Computed values

An In atom (with a share of the trapped electrons; neighbours O at 2.16, 2.17, 2.19 and 2.23 Å; nearest metal In at 2.81 Å; 1.52 Å from the defect) at an O vacancy (charge 0; the missing O was bonded to 3 In and 1 Zn; nearest metals In at 1.5 Å, In at 2.0 Å, In at 2.4 Å, Zn at 2.5 Å and Zn at 3.1 Å) in amorphous form of InGaZnO$_4$ was studied in LAK ΔSCF on r²SCAN geometries (remark: not checked against measurements; a learned potential made the glass), where its XPS chemical shift ΔE$_b$ of the In 3d level relative to its mean in the defect-free film equals -0.11 eV.
Within r²SCAN ΔSCF, an In atom (with a share of the trapped electrons; neighbours O at 2.16, 2.23, 2.33 and 2.64 Å; nearest metal In at 3.03 Å; 3.27 Å from the defect) at an O vacancy holding one H (charge -1; as H on metal; the missing O was bonded to 2 In and 1 Ga; nearest metals Ga at 2.0 Å, In at 2.7 Å, In at 3.0 Å, In at 3.1 Å and In at 3.4 Å) in amorphous indium gallium zinc oxide with an atomic ratio of In:Ga:Zn = 10:1:1 (remark: not checked against measurements; a learned potential made the glass; it may ionize in a larger cell; metals trap two of the electrons, and in HSE06 such forms are almost never as stable as charge +1; includes a lasting rearrangement of the glass; without the cell's charged background, about 0.2 eV higher per unit of positive charge) is found to have a XPS chemical shift ΔE$_b$ of the In 3d level relative to its mean in the defect-free film of -0.50 eV.
Sn on In's site in bixbyite In2O3 [Ia-3] (charge +1, on the In site with 6 O at 2.18 Å, atom: In with 6 O at 2.12 to 2.27 Å, 3.4 Å from the defect) was studied in HSE06 ΔSCF on r²SCAN geometries (remark: such values missed their lab check, which had only other elements), where its In 3d XPS chemical shift vs. the equivalent site in the defect-free crystal equals 0.44 eV and its In 3d BE shift referenced to the mean over In sites in the pristine host equals 0.46 eV.